Simulation summary

Within r²SCAN, an As vacancy in the interface region of Al2O3 on As-terminated GaAs(001) (depth 0.7 Å in the GaAs, upper As-terminated (001) face against Al2O3, interface 1) (remark: one site in one model; one charge is only metastable; includes a wider rearrangement of the stack; the defect moves or rebonds away from this site; the carrier is trapped on other atoms nearby; the same calculation in HSE06 missed its lab check) is found to have a trap energy ET − EV for the -1/-2 transition, with respect to the GaAs valence band of 1.28 eV.
a Ga vacancy near the interface of HfO2 on GaAs(110) (3.3 Å into the GaAs from interface 2, the lower (110) face of GaAs against HfO2, at a site bonded to 4 As) was studied in HISS (remark: one site in one model; a metastable level in HSE06; a broken-symmetry spin state; the same calculation in HSE06 missed its lab check), where its trap energy ET − EV for the 0/-1 transition, with respect to the GaAs valence band equals 0.16 eV and its trap energy ET − EV for the -1/-2 transition, with respect to the GaAs valence band equals 0.59 eV.